{"compound": "Ag2MnPbSe4", "space_group": "I-42m", "method": "GGA-PBEsol", "remark": "doubtful: it relaxed to a cell whose proportions differ from the given one's by over 8%", "min. optical phonon freq. at Γ (imag. as negative) [cm^-1]": 27.92}
{"compound": "Mg1 Si1 Zn1", "space_group": "F-43m", "method": "PET-OMAD-S (machine-learned potential)", "min. optical phonon freq. at Γ (imag. as negative) [cm^-1]": 245.4}
{"compound": "cuprite (Cu2O)", "system": "sheared by +4.5% between the [110] and [001] axes", "method": "HSE", "min. optical phonon freq. at Γ (imag. as negative) [cm^-1]": 90.16}
{"compound": "Nb4Mo", "space_group": "I4/m", "system": "+1% biaxial strain in the (001) plane, other dimensions held", "method": "GGA-PBEsol", "min. optical phonon freq. at Γ (imag. as negative) [cm^-1]": 162.9}
{"compound": "K3 Na1 O10 S4", "space_group": "Pm", "method": "GGA-PBEsol", "min. optical phonon freq. at Γ (imag. as negative) [cm^-1]": -59.03, "average ε∞": 2.553, "directionally averaged long-wavelength refractive index": 1.598}
{"compound": "Ba3 La1", "space_group": "Fm-3m", "method": "AM05", "min. optical phonon freq. at Γ (imag. as negative) [cm^-1]": 60.96}
{"compound": "Hf3ZrO8", "space_group": "P2/m", "method": "SevenNet-0+D3(BJ) (machine-learned potential)", "min. optical phonon freq. at Γ (imag. as negative) [cm^-1]": 73.13}
{"compound": "Ge1 Pb1 S1 Te1", "space_group": "Cm", "method": "PET-MAD-S 1.6 (machine-learned potential)", "min. optical phonon freq. at Γ (imag. as negative) [cm^-1]": 24.39}
{"compound": "B1 Ru3 Zr1", "space_group": "Pm-3m", "method": "SevenNet-l3i5 (machine-learned potential)", "min. optical phonon freq. at Γ (imag. as negative) [cm^-1]": 90.60}
{"compound": "chalcopyrite ZnGeSb2", "method": "LDA", "min. optical phonon freq. at Γ (imag. as negative) [cm^-1]": 51.67}
{"compound": "Al2 As1 Sb1", "space_group": "Pmn2_1", "method": "r²SCAN", "min. optical phonon freq. at Γ (imag. as negative) [cm^-1]": 52.06, "isotropic average of the lattice thermal conductivity tensor at 300 K [W m⁻¹ K⁻¹]": 36.42, "average lattice thermal conductivity of the isotopically pure crystal at 300 K [W m⁻¹ K⁻¹]": 37.22}
{"compound": "Al", "space_group": "P6/mmm", "method": "GGA-PBEsol", "min. optical phonon freq. at Γ (imag. as negative) [cm^-1]": -78.37}
{"compound": "Al1 Ru2 Ta1", "space_group": "Fm-3m", "system": "fixed TaCo2Al cell", "method": "r²SCAN", "min. optical phonon freq. at Γ (imag. as negative) [cm^-1]": 224.7}
{"compound": "C1 Si1", "space_group": "Imm2", "method": "GFN1-xTB (tight binding)", "min. optical phonon freq. at Γ (imag. as negative) [cm^-1]": 294.1}
{"compound": "Cu2IrZn", "space_group": "P4/mmm", "method": "r²SCAN", "min. optical phonon freq. at Γ (imag. as negative) [cm^-1]": 138.0}
{"compound": "Ni6 Ta1 V1", "space_group": "Cmmm", "system": "uniaxial strain ε = +1% along [100]", "method": "PET-OMAD-S (machine-learned potential)", "min. optical phonon freq. at Γ (imag. as negative) [cm^-1]": 118.5}